## amorphous SiO2 slab carrying 4.1 F atoms per nm² of surface, etch step (*O)SiF3 + CF4(g) → *OCF3 + SiF4(g) (CF4 breaking the last Si-O back bond; once the site has reacted with 1 HF), Si center with bond distances of 1.56, 1.57 and 1.57 Å to F and 1.61 Å to O before reaction, 1.61 Å bond cleaved, 1.45 nm² simulation cell
RPBE//r2SCAN+rVV10 results
remark: r2SCAN+rVV10 missed its lab check on barriers; one patch of a glass that a learned potential made; one site of one small amorphous model; the surface is metastable, as it has a lower form
activation barrier (from the adsorbed state): 3.63 eV
transition-state energy (relative to the separated reactants): 3.80 eV
reverse barrier (from the adsorbed products): 3.45 eV
overall barrier (largest rise from any state to a later one, desorption included): 3.80 eV

## (111) surface of silicon with every outermost atom terminated by a single hydrogen atom, etch step (*Si)GeHCl2 + HF(g) → *SiH + GeHCl2F(g) (HF breaking the last Ge-Si back bond), lateral cell size: 1.15 nm²
rev-vdW-DF2//r2SCAN+rVV10 results
remark: r2SCAN+rVV10 missed its lab check on barriers
activation barrier (from the adsorbed state): 1.98 eV
transition-state energy (relative to the separated reactants): 1.71 eV
reverse barrier (from the adsorbed products): 1.81 eV